| compound | symmetry | functional | remark | formation energy referenced to the Pm phases of Cs2Ag4Cl4IBr and K2Ag4Cl4IBr [meV/atom] |
|---|---|---|---|---|
| CsKAg4Cl4IBr | Pm | PW91 | doubtful: it includes the strain energy of another functional's geometry | 2.933 |